Calculated properties

RPBE//r2SCAN+rVV10 predicts that the reaction SiMe2(tBu)(NMe2) → SiMe2(tBu)* + NMe2* (SiMe2(tBu)(NMe2) = (tert-butyl)(dimethylamino)dimethylsilane) on bare (111) face of copper (0.88 nm² cell) (remark: not checked against measurements) has an adsorbed-product state energy with respect to the isolated reactants of 2.12 eV.
rev-vdW-DF2 predicts that bromine adatom layer on the silicon-terminated Mo5Si3(110) surface (1.01 nm² cell) has an eΦ at an adsorbate coverage of 8.0 per nm² of 5.29 eV, an adsorbate Bader charge, averaged over the adlayer, at 8.0 adsorbates/nm² of -0.50 e, an eΦ at an adsorbate coverage of 9.0 per nm² of 5.21 eV and an adsorbate Bader charge, averaged over the adlayer, at 9.0 adsorbates/nm² of -0.47 e.
LDA on PBEsol geometries predicts that randomly placed interstitial N atoms in W (Im-3m) (12.0 per 100 lattice sites) has a density of states at the Fermi level of 0.55 states/(eV atom).
PBEsol predicts that Sb incorporated on the Si sublattice in α-MoSi2 (remark: not checked against measurements) has a lowest principal value of the force dipole tensor (positive when it dilates the crystal) of 11.4 eV, an intermediate principal elastic dipole component (sign convention: positive = expansive) of 13.1 eV and a largest principal value of the elastic dipole tensor (positive for lattice expansion) of 13.1 eV.
a mean-field microkinetic model on RPBE//rev-vdW-DF2 (worse than guessing on published processes) gives plasma-free ALD of Mo metal on Mo(110) by successive pulses of MoCl4, O2 and H2 (doses: 10 Pa for 2 s then 100 Pa for 10 s then 100 Pa for 10 s, with 5 s purges) (remark: this model missed its lab check; saturation is unsure, as dense layers rebuild the surface; no growth of Mo; that may be false, as this functional puts deposition too far uphill) a net Mo atom uptake per ALD cycle at 300 °C of 0.00 atoms/nm².
RPBE-D3//r2SCAN+rVV10 gives atomic N adsorbed on bare α-quartz SiO2(0001), closed by siloxane bridges (coverage 0.70 per nm², reacted: NO (with O from the surface, on Si)) (remark: not checked against measurements; other products may be lower) an adsorption energy of the reacted state relative to the gas-phase molecule (negative if exothermic) of -0.72 eV.
B2GP-PLYP-D3(BJ)//ωB97X-D3(BJ) predicts that the gas-phase dissociative ionization e⁻ + AlCl3(NMe3) → AlCl2(NMe3)⁺ + Cl + 2 e⁻ (remark: not checked against measurements) has a 0 K thermochemical threshold energy of 11.12 eV.
ωB97M-V/C-PCM//B3LYP-D4 with no outer waters predicts that [Bi(H2O)8]3+ + C5H7O2- = [Bi(C5H7O2)(H2O)6]2+ + 2 H2O (aqueous) (ligand, in any protonation state: acetylacetonate) (remark: the same calculation in ωB97M-V/SMD missed its lab check) has a common logarithm of the equilibrium binding constant at 25 °C of 28.4.